Calculated properties

HSE06 + Boltzmann transport with a constant mean free path gives MgCu4In (F-43m) (DFT-r2SCAN optimised crystal structure) (remark: not checked against measurements) a transverse orbital magnetoresistance ratio averaged over three axes for field times mean free path of 100 T nm of 2.0 %, a transverse orbital magnetoresistance ratio averaged over three axes for field times mean free path of 1000 T nm of 48 %, a three-axis-averaged longitudinal orbital magnetoresistance at Bλ = 100 T·nm of 1.2 % and a three-axis-averaged longitudinal orbital magnetoresistance at Bλ = 1000 T·nm of 25 %. HSE06 + Boltzmann transport with a constant mean free path predicts that CaRh2B2 (Fddd) (r2SCAN-relaxed structure, a < b < c) (remark: not checked against measurements) has a transverse orbital magnetoresistance ratio averaged over three axes for field times mean free path of 100 T nm of 2.2 %, a transverse orbital magnetoresistance ratio averaged over three axes for field times mean free path of 1000 T nm of 76 %, a three-axis-averaged longitudinal orbital magnetoresistance at Bλ = 100 T·nm of 0.65 % and a three-axis-averaged longitudinal orbital magnetoresistance at Bλ = 1000 T·nm of 15 %. r²SCAN with spin–orbit coupling + Boltzmann transport with a constant mean free path gives Zr5AlSn3 (P63/mcm) (DFT-r2SCAN optimised crystal structure) (remark: not checked against measurements) a transverse orbital magnetoresistance ratio averaged over three axes for field times mean free path of 100 T nm of 4.7 %, a transverse orbital magnetoresistance ratio averaged over three axes for field times mean free path of 1000 T nm of 89 %, a three-axis-averaged longitudinal orbital magnetoresistance at Bλ = 100 T·nm of 1.8 % and a three-axis-averaged longitudinal orbital magnetoresistance at Bλ = 1000 T·nm of 25 %. PBEsol + Boltzmann transport with a constant mean free path gives SrNb4O6 (P4/mmm) (r2SCAN structure) (remark: not checked against measurements) a transverse orbital magnetoresistance ratio averaged over three axes for field times mean free path of 100 T nm of 2.3 %, a transverse orbital magnetoresistance ratio averaged over three axes for field times mean free path of 1000 T nm of 96 %, a three-axis-averaged longitudinal orbital magnetoresistance at Bλ = 100 T·nm of 1.3 % and a three-axis-averaged longitudinal orbital magnetoresistance at Bλ = 1000 T·nm of 17 %. HSE06 + Boltzmann transport with a constant mean free path predicts that Sc3RuC4 (Immm) (r2SCAN-relaxed structure, a < b < c) (remark: not checked against measurements; the lattice has imaginary phonons at 295 K in one or more functionals) has a transverse orbital magnetoresistance ratio averaged over three axes for field times mean free path of 100 T nm of 1.8 %, a transverse orbital magnetoresistance ratio averaged over three axes for field times mean free path of 1000 T nm of 41 %, a three-axis-averaged longitudinal orbital magnetoresistance at Bλ = 100 T·nm of 0.72 % and a three-axis-averaged longitudinal orbital magnetoresistance at Bλ = 1000 T·nm of 9.3 %. LAK + Boltzmann transport with a constant mean free path predicts that Na2HgPb (Cmcm) (crystal structure from r²SCAN, lattice constants ordered c < b < a) (remark: not checked against measurements) has a transverse orbital magnetoresistance ratio averaged over three axes for field times mean free path of 100 T nm of 6.3 %, a transverse orbital magnetoresistance ratio averaged over three axes for field times mean free path of 1000 T nm of 180 %, a three-axis-averaged longitudinal orbital magnetoresistance at Bλ = 100 T·nm of 2.5 % and a three-axis-averaged longitudinal orbital magnetoresistance at Bλ = 1000 T·nm of 34 %. r²SCAN + Boltzmann transport with a constant mean free path gives SnTaS2 (P63/mmc) (DFT-r2SCAN optimised crystal structure) (remark: not checked against measurements) a transverse orbital magnetoresistance ratio averaged over three axes for field times mean free path of 100 T nm of 1.8 %, a transverse orbital magnetoresistance ratio averaged over three axes for field times mean free path of 1000 T nm of 24 %, a three-axis-averaged longitudinal orbital magnetoresistance at Bλ = 100 T·nm of 0.65 % and a three-axis-averaged longitudinal orbital magnetoresistance at Bλ = 1000 T·nm of 4.7 %. r²SCAN + Boltzmann transport with a constant mean free path predicts that Zr2CuSi4 (Cmcm) (geometry optimized at the r²SCAN level, axis convention c < a < b) (remark: not checked against measurements) has a transverse orbital magnetoresistance ratio averaged over three axes for field times mean free path of 100 T nm of 3.2 %, a transverse orbital magnetoresistance ratio averaged over three axes for field times mean free path of 1000 T nm of 82 %, a three-axis-averaged longitudinal orbital magnetoresistance at Bλ = 100 T·nm of 1.3 % and a three-axis-averaged longitudinal orbital magnetoresistance at Bλ = 1000 T·nm of 18 %. HSE06 + Boltzmann transport with a constant mean free path gives RbAu3Ga2 (Pnma) (structure optimized with r2SCAN, axes chosen so that a > c > b) (remark: not checked against measurements) a transverse orbital magnetoresistance ratio averaged over three axes for field times mean free path of 100 T nm of 3.0 %, a transverse orbital magnetoresistance ratio averaged over three axes for field times mean free path of 1000 T nm of 66 %, a three-axis-averaged longitudinal orbital magnetoresistance at Bλ = 100 T·nm of 1.8 % and a three-axis-averaged longitudinal orbital magnetoresistance at Bλ = 1000 T·nm of 26 %. LAK + Boltzmann transport with a constant mean free path predicts that ScPdGa (Pnma) (r2SCAN structure, axes b < a < c) (remark: not checked against measurements) has a transverse orbital magnetoresistance ratio averaged over three axes for field times mean free path of 100 T nm of 2.3 %, a transverse orbital magnetoresistance ratio averaged over three axes for field times mean free path of 1000 T nm of 50 %, a three-axis-averaged longitudinal orbital magnetoresistance at Bλ = 100 T·nm of 0.97 % and a three-axis-averaged longitudinal orbital magnetoresistance at Bλ = 1000 T·nm of 17 %. HSE06 + Boltzmann transport with a constant mean free path predicts that MgHg2 (I4/mmm) (r2SCAN structure) (remark: not checked against measurements) has a transverse orbital magnetoresistance ratio averaged over three axes for field times mean free path of 100 T nm of 1.9 %, a transverse orbital magnetoresistance ratio averaged over three axes for field times mean free path of 1000 T nm of 43 %, a three-axis-averaged longitudinal orbital magnetoresistance at Bλ = 100 T·nm of 1.1 % and a three-axis-averaged longitudinal orbital magnetoresistance at Bλ = 1000 T·nm of 18 %. HSE06 + Boltzmann transport with a constant mean free path gives FeSi-type PtGa (DFT-r2SCAN optimised crystal structure) (remark: not checked against measurements) a transverse orbital magnetoresistance ratio averaged over three axes for field times mean free path of 100 T nm of 1.7 %, a transverse orbital magnetoresistance ratio averaged over three axes for field times mean free path of 1000 T nm of 78 %, a three-axis-averaged longitudinal orbital magnetoresistance at Bλ = 100 T·nm of 0.40 % and a three-axis-averaged longitudinal orbital magnetoresistance at Bλ = 1000 T·nm of 9.5 %.